Within r2SCAN+rVV10, CaLu₂Te₄ [P2/m] is found to have a net spin moment of 0.00 μB per atom. Within r2SCAN+U, TmCrF₆ [Fm3̄m] (remark: 4f levels left out) is found to have a calculated smallest valence-to-conduction band separation at the same k-point of 4.04 eV.